tetragonal strontium iron arsenide (SrFe$_2$As$_2$) (I4/mmm, No. 139), (101) facet, slab thickness = 7.5 Å | DFT-PBEsol (remark: doubtful) | D(E) averaged from about 0.2 eV below to about 0.2 eV above E$_F$: 0.913 states/eV per atom
GaAlN2 (P3m1), (11-20) surface, 9.4 Å film | DFT-PBEsol | nearest-neighbor distance averaged over all atoms: 1.866 Å | distance between the top and bottom atomic planes of the slab: 7.988 Å | closest atom–atom distance: 1.797 Å
trigonal Mo$_2$S$_2$SeTe (P3m1, No. 156), neutral vacancy on the sulfur sublattice (VS) (site 1 of 2), 24-atom simulation cell | rev-vdW-DF2 (remark: doubtful) | M$_{tot}$ per cell: 0.116 μ_B | largest local spin magnetic moment μ$_{spin}$: 0.034 μ_B
tetragonal Zr$_2$Au (I4/mmm, No. 139), (100) facet, slab thickness = 6.6 Å | r2SCAN+rVV10 (remark: doubtful: it includes the strain energy of another functional's geometry) | surface energy: 2.03 J/m^2
zinc-blende indium monoantimonide (F$\bar{4}$3m, No. 216), (110) facet, slab thickness = 7.0 Å | DFT-r2SCAN | E$_{vac}$ − E$_{CBM}$: 4.35 eV; vs measured: electron affinity = 4.59 eV (single crystal, (110) face, photoelectric threshold minus gap)
monoclinic La$_3$LuO$_6$ (Cm, No. 8) | DFT (LDA) | calculated minimum direct band gap: 3.873 eV
orthorhombic Ba$_2$ZnAsBi (Ima2, No. 46) | DFT-PBE | calculated E$_g$: 0.41 eV
L21 Co$_2$MnSi, (110) facet, slab thickness = 5.8 Å | DFT-PBE | total magnetic moment per atom: 1.04 μB/atom